With HSE06 on r²SCAN geometries, we obtain for an H atom (neighbours Ga at 2.09 Å (which has 3 O); nearest O at 2.67 and 2.75 Å; H at 0.774 Å) at an O vacancy holding two H (charge +1; as H2; the missing O was bonded to 2 In and 1 Ga; nearest metals In at 2.1 Å, Ga at 2.3 Å, In at 3.0 Å, Ga at 3.7 Å and Ga at 3.8 Å) in a-InGaZnO4 (remark: a learned potential made the glass; it may ionize in a larger cell; this form is never the stable one in HSE06) a site-projected s spin magnetisation (PAW sphere) of -0.003 electrons.